Simulation summary

At the r²SCAN level, Sc2AuZn (Pmmn, orthorhombic) shows an intensity reflection coefficient at 450 nm of 42 %, an intensity reflection coefficient at 550 nm of 41 %, an intensity reflection coefficient at 633 nm of 45 % and an intensity reflection coefficient at 650 nm of 46 %. According to r2SCAN+rVV10, Rb2CeBr4Cl2 (C2/m) has an electron density-of-states effective mass of 39 m0, a NC (300 K) of 6e+21 cm^-3, an energy separation between the two lowest conduction bands of 0.16 eV, an effective hole mass of 3.1 m0, a valence-band density-of-states effective mass of 5.8 m0 and a NV (300 K) of 3.5e+20 cm^-3. At the r²SCAN level, Sc4Ir3Ga (P4/mmm, tetragonal) shows a mean Bader basin volume V_Bader of Sc of 9.9 Å3, a mean Bader basin volume V_Bader of Ir of 25.6 Å3 and a mean Bader basin volume V_Bader of Ga of 19.9 Å3. According to r²SCAN, SrLa4Pd4 (I4/m) has a magnitude of the La quadrupole coupling constant of 22.1 MHz, a maximum lanthanum nuclear quadrupole resonance (NQR) frequency of 4.73 MHz, an electric field gradient Vzz at Pd of -6.12 ×10²¹ V/m², an EFG asymmetry (Pd) of 0.10, a magnitude of the Pd quadrupole coupling constant of 97.6 MHz and a maximum palladium nuclear quadrupole resonance (NQR) frequency of 29.2 MHz. According to r²SCAN, Ta2Ru3Sn2 (R3m, rhombohedral) has a distance between the nearest ruthenium and tin atoms of 2.65 Å and a distance between the nearest tantalum and ruthenium atoms of 2.67 Å. According to r2SCAN shifted to the HSE06 gap, PdAlPaO6 (P312, trigonal) has a threshold energy for direct absorption of 1 per micrometer of 3.44 eV, a theoretical offset of the absorption onset above the band gap of 0.08 eV, a threshold energy for direct absorption of 10 per micrometer of 3.77 eV, an α_direct at λ = 589 nm of 0.00 per μm and a theoretical maximum power conversion efficiency of a 0.5 μm thick solar cell from direct absorption of 1.5 %. According to r²SCAN, Ta6SnSb (Pm-3) has a CIELAB lightness L* of 78, a CIELAB a* of 1, a b* (CIELAB color) of 1 and a C* (CIELAB color) of 2. At the r2SCAN+SOC level, SnGe2Se6 (C2/c, monoclinic) shows a spin splitting ΔEVB of 0.00 meV, a coefficient α of the SOC-induced valence-band spin splitting of 0.00 eV Å, a spin-orbit-induced spin splitting in the conduction band of 0.00 meV and a spin-splitting coefficient αCB of 0.00 eV Å. According to r2SCAN+SOC, La6MnSb2 (P-62m, hexagonal) has a magnetocrystalline anisotropy constant of -0.080 MJ/m³ and a MAE of -0.15 meV per magnetic atom. At the r²SCAN level, Mg3CuZn2 (Cmmm, orthorhombic) shows a number of 3d electrons per copper atom in filled states of 9.9, a Cu 3d-band center vs. EF (occupied states) of -3.24 eV, a number of 3d electrons per zinc atom in filled states of 10 and a Zn 3d-band center vs. EF (occupied states) of -7.76 eV. At the r²SCAN level, EuRhTeO6 (P-31c, trigonal) shows an atomic volume of 13.2 A^3/atom. According to r²SCAN, Ni2IrSn (P4/mmm) has a g(EF) of 0.57 per eV per atom. According to r²SCAN, LaY2Pd (Pnma) has a distance between the nearest lanthanum and palladium atoms of 2.86 Å and a distance between the nearest yttrium and palladium atoms of 2.88 Å. At the r²SCAN level, Tm4Os7Ge6 (Im-3m) shows a wavelength at the reflectance minimum of 420 nm and a reflectivity at the bottom of the spectral dip of 40 %. According to r²SCAN, SrAgGa6 (P4/mmm) has a mean Bader basin volume V_Bader of Sr of 19.6 Å3, a mean Bader basin volume V_Bader of Ag of 20.1 Å3 and a mean Bader basin volume V_Bader of Ga of 20.4 Å3. At the r²SCAN level, CuGa4 (Cmmm, orthorhombic) shows a width of the photon-energy range with hyperbolic dispersion of 0.00 eV and an average interband ε₂ between 800 and 2500 nm of 54.